DFT results

[DFT-r2SCAN] Ni5Si3 in P63/mcm: rigidity modulus = 66 GPa, Young's modulus E = 176 GPa; vs lab value: Ni5Si3 (phase not stated): Young's modulus 176.58 GPa
[DFT-r2SCAN] Nb2FeOsSb2 in P-4m2: rigidity modulus = 82 GPa, Young's modulus E = 214 GPa
[DFT-r2SCAN] VS in P63/mmc: rigidity modulus = 66 GPa, Young's modulus E = 162 GPa
[r²SCAN+U] Li2MnF4 in P4122: rigidity modulus = 27 GPa, Young's modulus E = 69 GPa
[DFT-r2SCAN] Sc5Si2S3 in Cmmm: rigidity modulus = 67 GPa, Young's modulus E = 166 GPa
[DFT-r2SCAN] loellingite FeAs2: rigidity modulus = 127 GPa, Young's modulus E = 297 GPa
[DFT-PBEsol] Zr2CdC in R-3m: rigidity modulus = 60 GPa, Young's modulus E = 154 GPa
[r²SCAN+rVV10] KW3Te3 in P63/m: rigidity modulus = 24 GPa, Young's modulus E = 59 GPa
[r²SCAN+U] In2Mo2O7 in I-4: rigidity modulus = 61 GPa, Young's modulus E = 160 GPa
[r²SCAN+rVV10] Ba4Zn4Sn19 in I-43m: rigidity modulus = 25 GPa, Young's modulus E = 63 GPa
[DFT-r2SCAN] Zn4(NH2)4ClF3 in Cm: rigidity modulus = 4.9 GPa, Young's modulus E = 12.6 GPa
[DFT-r2SCAN] CoGa in R-3m: rigidity modulus = 81 GPa, Young's modulus E = 209 GPa